First-principles data

Task: estimate the r2SCAN meta-GGA result for Ag5Zn6 [Immm].
Answer: C11 152 GPa, C12 73.5 GPa, C13 86.1 GPa, C22 122 GPa, C23 88.2 GPa and C33 98.9 GPa

Q: What does r2SCAN meta-GGA give for BaBe2(BO3)F3 [P6_3]?
A: The C11 is 228 GPa, the C12 is 71.1 GPa, the C13 is 26.3 GPa, the C33 is 63.8 GPa and the C44 is 25.9 GPa.

Q: What does r2SCAN meta-GGA give for Ca3La2Ru2 [C2/m]?
A: The C46 is -1.9 GPa.

Q: What does r2SCAN meta-GGA give for SrLa8Ir5 [C2/m]?
A: The C44 is 14.4 GPa, the C55 is 12.2 GPa, the C66 is 18.6 GPa, the C15 is 1.2 GPa, the C25 is 5.2 GPa and the C35 is 1.4 GPa.

Q: What does r2SCAN meta-GGA give for ZnMo2O7 [P2_1]?
A: The C44 is 5.7 GPa, the C55 is 12.9 GPa, the C66 is 7.4 GPa, the C15 is -3.1 GPa, the C25 is 1.5 GPa and the C35 is -5.7 GPa.

Task: estimate the r2SCAN meta-GGA result for K2Nd(NO3)5·2H2O [Fdd2].
Answer: C11 39.6 GPa, C12 17.7 GPa, C13 12.2 GPa, C22 39.4 GPa, C23 16.9 GPa and C33 35.6 GPa

Task: estimate the r2SCAN meta-GGA result for Y2Ni3CuGa4 [P-4m2].
Answer: C11 173 GPa, C12 66.7 GPa, C13 111 GPa, C33 139 GPa, C44 39.9 GPa and C66 27.8 GPa

Q: What does r2SCAN meta-GGA give for Ba2O(SO4) [C2/m]?
A: The C44 is 3.7 GPa, the C55 is 24.3 GPa, the C66 is 19.3 GPa, the C15 is 5.8 GPa, the C25 is 0.7 GPa and the C35 is -10.5 GPa.